DFT results

Formula & Symmetry & Case & Theory & Remark & Result \\
\hline
BaSrCo$_{4}$P$_{8}$ & P4/mmm & +3% biaxial strain in the (001) plane & TM & - & spectral reflectance at 589 nm 44.29 %; real part of the complex refractive index at 589 nm 3.144; extinction coefficient at 589 nm 2.324; real part of the complex refractive index at 193 nm 2.012; extinction coefficient at 193 nm 2.000 \\
Cu$_{3}$Sn & P6$_{3}$/mmc & +2.4% biaxial strain in the (11-20) plane, other dimensions held & DFT-PBEsol & - & spectral reflectance at 589 nm 69.46 %; real part of the complex refractive index at 589 nm 2.399; extinction coefficient at 589 nm 4.458; real part of the complex refractive index at 193 nm 1.012; extinction coefficient at 193 nm 2.111 \\
corundum-type vanadium sesquioxide & R$\bar{3}$c & - & r2SCAN+rVV10 & - & spectral reflectance at 589 nm 12.64 %; real part of the complex refractive index at 589 nm 1.792; extinction coefficient at 589 nm 0.640; real part of the complex refractive index at 193 nm 2.678; extinction coefficient at 193 nm 1.039 \\
Sr$_{2}$ZrTiO$_{6}$ & P4/mmm & - & G0W0+BSE & - & spectral reflectance at 589 nm 14.88 %; real part of the complex refractive index at 589 nm 2.256 \\
NbAg$_{3}$ & P4/nmm & -1% uniaxial strain along [001] & DFT-PBEsol & - & spectral reflectance at 589 nm 67.13 %; real part of the complex refractive index at 589 nm 2.151; extinction coefficient at 589 nm 4.031; real part of the complex refractive index at 193 nm 0.966; extinction coefficient at 193 nm 1.783 \\
Cu$_{2}$MnGeS$_{4}$ & I$\bar{4}$2m & +1% biaxial strain in the (001) plane & DFT-PBEsol & - & spectral reflectance at 589 nm 33.76 %; real part of the complex refractive index at 589 nm 3.380; extinction coefficient at 589 nm 1.108; real part of the complex refractive index at 193 nm 1.950; extinction coefficient at 193 nm 1.605 \\
Ti3Fe4Ga & P4/mmm & +4.5% biaxial strain in the (001) plane, other dimensions held & TM & - & spectral reflectance at 589 nm 58.56 %; real part of the complex refractive index at 589 nm 4.729; extinction coefficient at 589 nm 3.581; real part of the complex refractive index at 193 nm 1.256; extinction coefficient at 193 nm 2.299 \\
CaCu$_{2}$Se$_{4}$ & I4$_{1}$/a & at 1 GPa & DFT (r2SCAN) & - & spectral reflectance at 589 nm 53.34 %; real part of the complex refractive index at 589 nm 1.725; extinction coefficient at 589 nm 2.713; real part of the complex refractive index at 193 nm 1.691; extinction coefficient at 193 nm 1.521 \\
inverse perovskite Sc$_{3}$InN & - & +1% uniaxial strain along [001] & AM05 & - & spectral reflectance at 589 nm 52.94 %; real part of the complex refractive index at 589 nm 4.156; extinction coefficient at 589 nm 2.957; real part of the complex refractive index at 193 nm 1.096; extinction coefficient at 193 nm 2.043 \\
Nb$_{4}$GaC$_{2}$P & P$\bar{6}$m2 & - & DFT (r2SCAN) & - & spectral reflectance at 589 nm 48.41 %; real part of the complex refractive index at 589 nm 3.694; extinction coefficient at 589 nm 2.571; real part of the complex refractive index at 193 nm 2.255; extinction coefficient at 193 nm 2.408 \\
RuAg$_{2}$O$_{2}$F$_{4}$ & C2/m & - & DFT-PBEsol & doubtful & spectral reflectance at 589 nm 42.59 %; real part of the complex refractive index at 589 nm 1.742; extinction coefficient at 589 nm 2.149 \\
Mg$_{5}$La & P4/mmm & - & DFT (r2SCAN) & - & spectral reflectance at 589 nm 76.53 %; real part of the complex refractive index at 589 nm 1.997; extinction coefficient at 589 nm 5.005; real part of the complex refractive index at 193 nm 0.306; extinction coefficient at 193 nm 1.440 \\
Ru$_{6}$CoCu & Pm$\bar{3}$ & - & DFT (r2SCAN) & - & spectral reflectance at 589 nm 67.53 %; real part of the complex refractive index at 589 nm 3.003; real part of the complex refractive index at 193 nm 0.815; extinction coefficient at 193 nm 2.388 \\
SbNiF6 & R-3 & - & DFT (r2SCAN) & doubtful: two programs disagree under PBEsol & spectral reflectance at 589 nm 23.02 % \\
Pt$_{5}$Au & Cmmm & - & DFT-PBEsol & - & spectral reflectance at 589 nm 72.86 %; real part of the complex refractive index at 589 nm 1.945; real part of the complex refractive index at 193 nm 1.527; extinction coefficient at 193 nm 1.263 \\
NbCo2Sn & Fm-3m & - & DFT-PBEsol & - & spectral reflectance at 589 nm 52.83 %; real part of the complex refractive index at 589 nm 4.480; real part of the complex refractive index at 193 nm 1.967; extinction coefficient at 193 nm 2.244 \\
InGeP & P6$_{3}$mc & -3% biaxial strain in the (11-20) plane & DFT-PBEsol & - & spectral reflectance at 589 nm 69.61 %; real part of the complex refractive index at 589 nm 3.124; extinction coefficient at 589 nm 4.910; real part of the complex refractive index at 193 nm 0.556; extinction coefficient at 193 nm 2.348 \\
PICl$_{6}$ & P$\bar{4}$2$_{1}$m & - & r2SCAN+D4 & - & spectral reflectance at 589 nm 12.07 %; real part of the complex refractive index at 589 nm 2.065; extinction coefficient at 589 nm 0.000; real part of the complex refractive index at 193 nm 1.688; extinction coefficient at 193 nm 0.100 \\
Hg$_{8}$S$_{3}$Se$_{4}$Te & P4/mmm & - & DFT-PBEsol & - & spectral reflectance at 589 nm 43.56 %; real part of the complex refractive index at 589 nm 3.955; extinction coefficient at 589 nm 1.864; real part of the complex refractive index at 193 nm 1.087; extinction coefficient at 193 nm 1.479 \\
ZrNiGe & P4/nmm & - & DFT-PBEsol & - & spectral reflectance at 589 nm 48.10 %; real part of the complex refractive index at 589 nm 2.899; extinction coefficient at 589 nm 2.672; real part of the complex refractive index at 193 nm 1.713; extinction coefficient at 193 nm 2.194 \\
In$_{2}$Ga$_{4}$PSb$_{5}$ & P3m1 & - & BEEF-vdW & - & spectral reflectance at 589 nm 45.63 %; real part of the complex refractive index at 589 nm 4.607; extinction coefficient at 589 nm 1.568; real part of the complex refractive index at 193 nm 0.787; extinction coefficient at 193 nm 2.044 \\
TaZrAl$_{4}$ & F$\bar{4}$3m & - & SCAN & - & spectral reflectance at 589 nm 53.38 %; real part of the complex refractive index at 589 nm 3.963; extinction coefficient at 589 nm 3.062; real part of the complex refractive index at 193 nm 1.259; extinction coefficient at 193 nm 2.699 \\
InNbP2O8 & C2/m & at 3 GPa & DFT-PBEsol & doubtful: the result may have an error that comes from the set-up or the analysis & spectral reflectance at 589 nm 11.19 %; real part of the complex refractive index at 589 nm 1.862; extinction coefficient at 589 nm 0.443 \\
CuCNS & P63mc & - & HSE06+BSE & - & spectral reflectance at 589 nm 17.10 %; real part of the complex refractive index at 589 nm 2.410 \\